Calculations on AuSr4 (Pm-3m, No. 221) with r2SCAN yield an elastic stiffness constant C11 of 37.0 GPa, an elastic stiffness constant C12 of 10.5 GPa and an elastic stiffness constant C44 of 9.4 GPa.
Calculations on TaPd2Cu (Pmmn) with r2SCAN yield an absorptive part of the interband relative permittivity at 3 eV of 19 and an absorptive part of the interband relative permittivity at 5 eV of 11.